Simulation summary

[HSE06 hybrid DFT] V_O + N near the interface of a-Al2O3 on bixbyite In2O3(001), 2.4 Å deep in bixbyite-phase In2O3, relative to interface 1 (remark: one site in one model; the defect moves or rebonds away from this site; this method missed its lab check): one third of the trace of the 14N hyperfine tensor A, atom with the most spin, charge state +4 = 37.0 MHz
[HSE06 hybrid DFT] O vacancy complexed with NH near the m-HfO2(001)/a-SiO2 heterointerface, 2.0 Å from interface 1 on the amorphous SiO2 side (remark: one site in one model; this method missed its lab check): one third of the trace of the 14N hyperfine tensor A, atom with the most spin, charge state +3 = 22.9 MHz
[HSE06 hybrid DFT] a Ga vacancy with added 2 H near the interface of pseudomorphic Al0.25Ga0.75N on GaN(0001), 4.2 Å into the Al0.25Ga0.75N from interface 1, the Ga face, (0001), of GaN against Al0.25Ga0.75N (remark: one site in one model; this method missed its lab check): one third of the trace of the 14N hyperfine tensor A, atom with the most spin, charge state 0 = 30.5 MHz
[HSE06 hybrid DFT] O-vacancy defect with NH added, near the a-SiO2/a-InGaZnO4 heterointerface, 3.3 Å from interface 1 on the amorphous InGaZnO4 side (remark: one site in one model; the passivant doesn't stay bonded at the defect; its depth differs with its charge; this method missed its lab check): one third of the trace of the 14N hyperfine tensor A, atom with the most spin, charge state +5 = 12.2 MHz
[HSE06 hybrid DFT] Al vacancy close to the Si3N4/Al0.25Ga0.75N interface for the two polar orientations of Al0.25Ga0.75N, IF 1, metal-face (0001) Al0.25Ga0.75N against Si3N4, depth 5.8 Å in Al0.25Ga0.75N, NN: 4 N (remark: one site in one model; this method missed its lab check): one third of the trace of the 14N hyperfine tensor A, atom with the most spin, charge state -2 = 38.0 MHz
[HSE06 hybrid DFT] interstitial N near the interface of amorphous HfO2 on amorphous InGaZn4O7, 0.6 Å into the amorphous HfO2 from interface 2, bonded to 3 O at charge +5, bonded to 1 Hf + 1 In + 1 O + 1 Zn at charge -1 (remark: one site in one model; this method missed its lab check): one third of the trace of the 14N hyperfine tensor A, atom with the most spin, charge state +1 = 16.2 MHz
[HSE06 hybrid DFT] N substituting for O near the a-Al2O3/a-InGa3Zn2O8 interface, layer: amorphous Al2O3, distance from interface 1: 5.2 Å, bonded atoms: 4 Al (remark: one site in one model; this method missed its lab check): one third of the trace of the 14N hyperfine tensor A, atom with the most spin, charge state +2 = 26.3 MHz
[HSE06 hybrid DFT] V_Ga near the interface of SiO2 on the polar faces of Al0.25Ga0.75N, IF 1, metal-face (0001) Al0.25Ga0.75N against SiO2, depth 5.8 Å in Al0.25Ga0.75N, NN: 4 N (remark: one site in one model; this method missed its lab check): one third of the trace of the 14N hyperfine tensor A, atom with the most spin, charge state -2 = 37.0 MHz